Computed values

r2SCAN meta-GGA predicts that ScZnGa4 in Immm has an E_f of -0.3 eV per atom. r2SCAN meta-GGA gives SrSc2Ir9 in R-3m an E_f of -0.5 eV per atom. r2SCAN meta-GGA predicts that K₂Sr(SeO₄)₂ in R3̄m, rhombohedral has an E_f of -1.7 eV per atom. r2SCAN+U predicts that K₃CuNi₂F₉ in C2/m, monoclinic has an E_f of -2.6 eV per atom.